Simulation summary

Task: estimate the DFT (PBEsol) result for Mg2Zn2S3Se [P3m1] (under uniaxial strain of -1% in the [11-20] direction) (remark: without LO-TO splitting).
Answer: top optical phonon 384 cm⁻¹

Q: What does r2SCAN meta-GGA give for In2GaF5 [I4mm] (uniaxial ε_[110] = +2%, ε⊥ = 0)?
A: The calculated smallest direct gap is 2.945 eV.